{"compound": "gaseous MoO2(acac)", "system": "name: (acetylacetonato)dioxomolybdenum", "method": "binary-encounter-Bethe (BEB) theory on Hartree-Fock orbitals with an ωB97M-V threshold", "remark": "not checked against measurements; Hartree-Fock's electronic state may differ from DFT's", "total electron impact ionisation cross-section at 8 eV [Å²]": 0.0144, "total electron impact ionisation cross-section at 10 eV [Å²]": 0.167, "total electron impact ionisation cross-section at 12 eV [Å²]": 0.495, "total electron impact ionisation cross-section at 15 eV [Å²]": 1.53, "total electron impact ionisation cross-section at 20 eV [Å²]": 4.87, "total electron impact ionisation cross-section at 30 eV [Å²]": 10.9}
{"compound": "gaseous IrCp(C2Me2)(CO)", "system": "name: (2-butyne)(carbonyl)(cyclopentadienyl)iridium", "method": "binary-encounter-Bethe (BEB) theory on Hartree-Fock orbitals with an ωB97M-V threshold", "remark": "not checked against measurements; Hartree-Fock's electronic state may differ from DFT's", "total electron impact ionisation cross-section at 8 eV [Å²]": 0.158, "total electron impact ionisation cross-section at 10 eV [Å²]": 1.00, "total electron impact ionisation cross-section at 12 eV [Å²]": 2.42, "total electron impact ionisation cross-section at 15 eV [Å²]": 4.97, "total electron impact ionisation cross-section at 20 eV [Å²]": 10.6, "total electron impact ionisation cross-section at 30 eV [Å²]": 19.4}
{"compound": "gaseous MgH", "system": "name: magnesium monohydride", "method": "binary-encounter-Bethe (BEB) theory on Hartree-Fock orbitals with an ωB97M-V threshold", "remark": "not checked against measurements", "total electron impact ionisation cross-section at 8 eV [Å²]": 0.414, "total electron impact ionisation cross-section at 10 eV [Å²]": 1.08, "total electron impact ionisation cross-section at 12 eV [Å²]": 1.88, "total electron impact ionisation cross-section at 15 eV [Å²]": 2.93, "total electron impact ionisation cross-section at 20 eV [Å²]": 3.98, "total electron impact ionisation cross-section at 30 eV [Å²]": 4.73}
{"compound": "gaseous PdCp", "system": "name: (cyclopentadienyl)palladium", "method": "binary-encounter-Bethe (BEB) theory on Hartree-Fock orbitals with an ωB97M-V threshold", "remark": "not checked against measurements; Hartree-Fock's electronic state may differ from DFT's; a structure keeps a stray imaginary mode", "total electron impact ionisation cross-section at 8 eV [Å²]": 0.346, "total electron impact ionisation cross-section at 10 eV [Å²]": 1.30, "total electron impact ionisation cross-section at 12 eV [Å²]": 2.21, "total electron impact ionisation cross-section at 15 eV [Å²]": 4.00, "total electron impact ionisation cross-section at 20 eV [Å²]": 7.42, "total electron impact ionisation cross-section at 30 eV [Å²]": 12.3}
{"compound": "gaseous AlH(OMe)", "system": "name: hydrido(methoxo)aluminium", "method": "binary-encounter-Bethe (BEB) theory on Hartree-Fock orbitals with an ωB97M-V threshold", "remark": "not checked against measurements", "total electron impact ionisation cross-section at 8 eV [Å²]": 0.0804, "total electron impact ionisation cross-section at 10 eV [Å²]": 0.491, "total electron impact ionisation cross-section at 12 eV [Å²]": 0.840, "total electron impact ionisation cross-section at 15 eV [Å²]": 1.78, "total electron impact ionisation cross-section at 20 eV [Å²]": 3.46, "total electron impact ionisation cross-section at 30 eV [Å²]": 5.82}
{"compound": "gaseous HfCpCl2", "system": "name: dichloro(cyclopentadienyl)hafnium", "method": "binary-encounter-Bethe (BEB) theory on Hartree-Fock orbitals with an ωB97M-V threshold", "remark": "not checked against measurements; Hartree-Fock's electronic state may differ from DFT's", "total electron impact ionisation cross-section at 8 eV [Å²]": 0.213, "total electron impact ionisation cross-section at 10 eV [Å²]": 0.572, "total electron impact ionisation cross-section at 12 eV [Å²]": 1.38, "total electron impact ionisation cross-section at 15 eV [Å²]": 3.73, "total electron impact ionisation cross-section at 20 eV [Å²]": 8.32, "total electron impact ionisation cross-section at 30 eV [Å²]": 14.6}
{"compound": "gaseous GeMe3(Me-amd)", "system": "name: (N,N'-dimethylacetamidinato)trimethylgermane", "method": "binary-encounter-Bethe (BEB) theory on Hartree-Fock orbitals with an ωB97M-V threshold", "remark": "not checked against measurements", "total electron impact ionisation cross-section at 8 eV [Å²]": 0.0931, "total electron impact ionisation cross-section at 10 eV [Å²]": 0.523, "total electron impact ionisation cross-section at 12 eV [Å²]": 1.34, "total electron impact ionisation cross-section at 15 eV [Å²]": 3.34, "total electron impact ionisation cross-section at 20 eV [Å²]": 9.10, "total electron impact ionisation cross-section at 30 eV [Å²]": 17.7}
{"compound": "gaseous ZrCp", "system": "name: (cyclopentadienyl)zirconium", "method": "binary-encounter-Bethe (BEB) theory on Hartree-Fock orbitals with an ωB97M-V threshold", "remark": "not checked against measurements; Hartree-Fock's electronic state may differ from DFT's; a ground state's spin is unsure", "total electron impact ionisation cross-section at 8 eV [Å²]": 1.94, "total electron impact ionisation cross-section at 10 eV [Å²]": 3.57, "total electron impact ionisation cross-section at 12 eV [Å²]": 5.30, "total electron impact ionisation cross-section at 15 eV [Å²]": 7.33, "total electron impact ionisation cross-section at 20 eV [Å²]": 10.6, "total electron impact ionisation cross-section at 30 eV [Å²]": 14.6}